First-principles data

DFT-PBEsol run on Ru7Co3 (space group P-6m2) finished: lattice constant a = 2.654 angstrom, unit-cell edge length c = 20.55 angstrom
DFT-PBEsol run on Ba3Sr3Ir3Al2Ga (space group Cm) finished: mean bond length at the Ga site for 3-fold coordination = 2.512 angstrom, mean bond length at the Al site for 3-fold coordination = 2.481 angstrom
r2SCAN+SOC run on RuTa2 (space group Cmcm) finished: mean density of states in a window of roughly ±0.4 eV centred on E_F = 0.712 states/eV per atom
r2SCAN+D3(BJ)+SOC run on TaWS4 (space group Pmmn), sheet, 2 layers finished: calculated E_gap = 0.00 eV
GW (G0W0@r2SCAN) run on Ba2O7PV (space group Cm) finished: calculated largest energy gap near the Fermi level = 6.620 eV, calculated E_gap (HOMO-LUMO) = 6.620 eV
PBEsol+DMFT run on BLaMn2Si2 (space group P4/mmm), Ga at the B position (Ga_B), site fraction 1/4 (remark: doubtful: the result may owe much to the strain of another method's geometry) finished: maximum dynamically screened moment of a d shell in the paramagnetic state = 1.986 μB, maximum equal-time d-shell moment = 2.650 μB
DFT (r2SCAN) run on MgHfNiZn (space group F-43m) finished: formation energy = -0.25 eV per atom
HISS run on Mn3MoTi2 (space group P4/mmm) finished: calculated E_gap = 0.00 eV